Calculated properties

Within DFT (r2SCAN), the (-311) surface of Li5Nd4LuSe2S8 (space group P-1) is found to have a surface formation energy of 0.48 J m⁻².
ThNiSi (103) (space group I41md) (no spin) was studied in DFT (r2SCAN), where its surface formation energy equals 1.62 J m⁻².
The (111) surface of ScCo (space group Pm-3m) was studied in DFT (r2SCAN), where its surface formation energy equals 2.04 J m⁻².
Within DFT (r2SCAN), the (001) surface of NbZn (space group P4/mmm) is found to have a surface formation energy of 2.10 J m⁻².
La3Mg (100) (space group Pm-3m) was studied in DFT (r2SCAN), where its surface formation energy equals 0.82 J m⁻².
ScMgIn (151) (space group Cmmm) was studied in DFT (r2SCAN), where its surface formation energy equals 1.08 J m⁻².
L12 PtCu3 (100) was studied in DFT (r2SCAN), where its surface formation energy equals 1.91 J m⁻².
Within DFT (r2SCAN), NaCuTe (001) (space group P4/nmm) is found to have a surface formation energy of 0.20 J m⁻².
D022 titanium trialuminide (101) was studied in DFT (r2SCAN), where its surface formation energy equals 1.88 J m⁻².
The (110) surface of beta-HgS (space group F-43m) was studied in DFT (PBE), where its surface formation energy equals 0.17 J m⁻².
The (311) surface of AcIr2 (space group Fd-3m) was studied in DFT (r2SCAN), where its surface formation energy equals 1.56 J m⁻².
ScNi (211) (space group Pm-3m) (no spin) was studied in DFT (r2SCAN), where its surface formation energy equals 1.66 J m⁻².
β-lithium metatitanate (101) was studied in DFT (r2SCAN), where its surface formation energy equals 0.87 J m⁻².
Within DFT (r2SCAN), Cu2InGaTe4 (110) (space group I-4) is found to have a surface formation energy of 0.36 J m⁻².
YRu2B2C (112) (space group I4/mmm) was studied in DFT (r2SCAN), where its surface formation energy equals 1.56 J m⁻².
BiMgO2Cl (011) (space group P21/m) was studied in r2SCAN+rVV10, where its surface formation energy equals 0.61 J m⁻².